ωB97X-D3(BJ) gives gaseous BCl2(OH2) (name: aquadichloroboron) a Hirshfeld partial charge on boron of -0.01 e, a Hirshfeld charge per Cl atom of -0.16 e, a Hirshfeld charge on the aqua ligand of 0.34 e, a B Hirshfeld spin population of 0.70, a Hirshfeld spin population on each Cl atom of 0.11 and a Hirshfeld spin population on the aqua ligand of 0.07.
r2SCAN meta-GGA gives an O atom (neighbours Zn at 2.06 Å (which has 4 O), In at 2.14 Å (6 O), In at 2.15 Å (6 O), In at 2.20 Å (5 O)) in non-crystalline In–Ga–Zn oxide with [In]:[Ga]:[Zn] = 4:2:3 (defect-free, melt-quenched sample 1) (remark: not checked against measurements; a learned potential made the glass) an initial-state O 1s core-level binding energy shift relative to the O average in the defect-free film of 0.20 eV.
r2SCAN ΔSCF on r2SCAN+rVV10 geometries gives a C atom (in CH3O; bonded to 3 H and O) of reacted Ge(OMe)4 (split into C3H9GeO3 (on Cu) and CH3O (on Cu)) on bare Cu(111) (coverage 1.14 per nm²) (remark: not checked against measurements; other products may be lower) a core-level C 1s binding-energy shift (relative to C bonded to 3 H and O in gaseous Ge(OMe)4, after adding the adsorbate-free surface's work function) of -1.49 eV, an initial-state part of the C 1s shift (relative to C bonded to 3 H and O in gaseous Ge(OMe)4, after adding the adsorbate-free surface's work function) of 0.81 eV and a final-state (screening) part of the C 1s shift (relative to C bonded to 3 H and O in gaseous Ge(OMe)4, after adding the adsorbate-free surface's work function) of -2.30 eV.
transition-state theory on HSE06-D3(BJ)//r2SCAN+rVV10 predicts that the reaction [C5H13O2Si]* + Ru(PhEt)(Et-chd) → [C5H13O2Si]Ru(PhEt)* + Et-chd (Ru(PhEt)(Et-chd) = (1-ethyl-1,4-cyclohexadiene)(ethylbenzene)ruthenium) at a full inhibitor layer of trimethoxy(propyl)silane (bound by Si(nPr)(OMe)3 + H* → SiC5H13O2* + CH4O; 2.8 per nm²) on a-SiO2 with an OH site density of 4.1 sites/nm² (cell footprint 1.45 nm², gas pressure set to 10 Pa) (remark: not checked against measurements; from a constrained structure, not a true saddle; one patch of a glass that a learned potential made; the constraint may raise the top; the slab has a lower form; the true top may be higher; with estimated vibrations) has a log10 of the reactive sticking coefficient at 250 °C of -30.5.
PBE0-D3(BJ)//ωB97X-D3(BJ) predicts that the gas-phase dissociative electron attachment e⁻ + Si(OMe)3(OtBu) → Si(OMe)3 + OtBu⁻ (remark: not checked against measurements) has a thermochemical threshold at 0 K of 3.47 eV.
PBE0-D3(BJ)//ωB97X-D3(BJ) gives the gas-phase dissociative ionization e⁻ + GaMe(nBu) → GaMe + nBu⁺ (rearranged) + 2 e⁻ (remark: not checked against measurements) a thermochemical threshold at 0 K of 8.31 eV.
dielectric-dependent range-separated hybrid r2SCAN gives an adatom of Bi on free-standing monolayer 1T-PtS2 (remark: such values missed their lab check) a (2+/+) defect level above the top of the valence band of -0.01 eV, a (2+/+) defect level below the bottom of the conduction band of 3.17 eV, a CTL (+2/+1) w.r.t. vacuum of -7.28 eV, a (0/-) defect level above the top of the valence band of 2.10 eV, a (0/-) defect level below the bottom of the conduction band of 1.06 eV and a CTL (0/-1) w.r.t. vacuum of -5.17 eV.
rev-vdW-DF2 gives Rh in place of one Ni atom 2.1 Å below the Al/Ni-terminated NiAl(110) surface a height h of Rh above the top atoms of the bare surface of -2.14 Å, an off-centre displacement of the rhodium atom of 0.01 Å, a shortest Rh–Al distance of 2.52 Å, a shortest Rh–Ni distance of 2.83 Å, a net Bader charge of Rh of -2.35 e and a max. host atom displacement of 0.05 Å.
optB88-vdW//r2SCAN+rVV10 predicts that the reaction [C2H5O]* + MoO2Cl2 → Cl* + [C2H5O]MoO2Cl* at a full inhibitor layer of ethanol (bound by EtOH → C2H5O* + ½ H2; 5.7 per nm²), less one molecule per cell, on bare Ru(0001) (1.57 nm² cell) (remark: not checked against measurements) has a final-state energy with products adsorbed, relative to reactants at infinite separation of -2.12 eV and an overall energy change of reaction from isolated reactants to isolated products of -0.36 eV.
a collision-limit estimate on ωB97M-V//PBE0-D3(BJ) predicts that the gas-phase reaction SnH3 → SnH2 + H (remark: not checked against measurements) has a log10(k∞,max/s⁻¹) at 200 °C of -6.6, a log10(k∞,max/s⁻¹) at 300 °C of -2.6 and a log10(k∞,max/s⁻¹) at 400 °C of 0.2.
HSE06 on r2SCAN geometries predicts that a Zn atom (bonded to 4 O; 2.94 Å from the defect) at interstitial H (charge +1; as a hydroxyl; nearest metals Ga at 2.3 Å, Zn at 2.3 Å, Ga at 2.4 Å, Ga at 2.6 Å and Zn at 2.8 Å) in amorphous gallium zinc oxide with an atomic Ga:Zn ratio of 1:1 (remark: such values missed their lab check; a learned potential made the glass) has a ⁶⁷Zn quadrupolar coupling constant C_Q of 27.9 MHz.
LAK on r2SCAN geometries gives P63mc 4H-SiC with 2.08% Sn occupancy of the C sublattice (1.0×10²¹ cm⁻³) (ordered neutral h-site dopants, 4 Si neighbors, undoped-host lattice (r2SCAN), site sym. 3m, w/o SOC) (remark: not checked against measurements; another form is close in energy, and other methods may prefer it) a doped-to-undoped conduction band velocity ratio at the filling level for one electron per dopant, corrected for supercell band folding of 0.98, a conduction-band unfolding weight at the nominal Fermi energy for one electron per impurity of 92 %, a Sn character of the CB (at EF for 1 e⁻ per dopant) of 3.9 % and a replaced-atom character of the undoped conduction band at the energy corresponding to a filling of one electron per dopant of 0.4 %.